Calculated properties

Formula  Space group  Theory  Result
SnAu4Cs2  F-43m  r2SCAN  crystal density 8.00 g/cm3; atomisation energy per atom 3.00 eV per atom; electronic density of states at the Fermi level N(EF) 0.119 per eV per atom
AuCAs  P-3  r2SCAN+rVV10  net spin moment 0.0 μB per atom
Mo8In3O8  P6_3/m  r2SCAN  net spin moment 0.0 μB per atom
CoIrO3  Pmn21  r2SCAN+U  maximum local magnetic moment 2.44 μB; Js 0.00 T; modulus of the electron spin polarization P(EF) 0.00 %; energy by which FM order is favored over the best competing order -81 meV per magnetic atom
elpasolite AlNaRb2F6  -  r2SCAN  V/N 14 Å^3/atom
MoSbS4  P-1  r2SCAN+rVV10  enthalpy of formation -0.6 eV per atom
Ti2GaSbO8  P2/m  r2SCANh  net spin moment 0.0 μB per atom
InFeCa  P4mm  r2SCAN  V/N 23 Å^3/atom
PtLa2Ge2  C2/m  r2SCAN  crystal density 8.31 g/cm3; signed distance to the hull of all other phases (positive above) 6 meV atom⁻¹; atomisation energy per atom 5.36 eV per atom; electronic density of states at the Fermi level N(EF) 0.38 per eV per atom
Pd2FeGe3  Pnma  PBEsol  crystal density 9.16 g/cm3; signed distance to the hull of all other phases (positive above) 21 meV atom⁻¹; electronic density of states at the Fermi level N(EF) 0.36 per eV per atom
Ru2Sc2Hg3BaO12  Pn-3  r2SCAN+rVV10  crystal density 8.29 g/cm3; signed distance to the hull of all other phases (positive above) 28 meV atom⁻¹; atomisation energy per atom 4.88 eV per atom
Mo3TiB8  P6/mmm  r2SCAN  enthalpy of formation -0.5 eV per atom
Cu4PdO5  C2/c  HSE06  enthalpy of formation -0.7 eV per atom
ZnNi4Fe3  P4/mmm  r2SCAN  enthalpy of formation -0.1 eV per atom
SnAlInO5  P2/m  r2SCAN+rVV10  crystal density 5.69 g/cm3; signed distance to the hull of all other phases (positive above) 47 meV atom⁻¹; atomisation energy per atom 5.35 eV per atom
Sr4CoFeN4  Pnma  r2SCAN  crystal density 4.79 g/cm3; signed distance to the hull of all other phases (positive above) 50 meV atom⁻¹; atomisation energy per atom 4.26 eV per atom